Calculated properties

We ran DFT-r2SCAN on B2Al4N3As3 (space group P3m1, trigonal) and found that its cell volume per atom is 13.9 Å3/atom.
When Mg2Ga2Te2Se3 (space group P-3m1) is calculated with optPBE-vdW, the wavenumber of the lowest-lying optical phonon at the Brillouin zone centre (negative if imaginary) is 27.93 cm-1.
We ran MACE-MPA-0 (machine-learned potential) on ZrCr2B4 (space group Immm, orthorhombic) and found that its formation energy per atom is -0.59 eV atom⁻¹.
We ran DFT-r2SCAN on CuNi2AuIn2 (space group Cmmm, orthorhombic) (-3% uniaxial strain along [001]) and found that its lattice parameter a is 5.800 Å, its b-axis lattice constant is 8.338 Å, its c lattice constant is 4.250 Å, its density is 9.817 g cm⁻³, its mean nearest-neighbour (NN) spacing is 2.553 Å and its shortest Au–neighbor distance in the first coordination shell is 2.539 Å.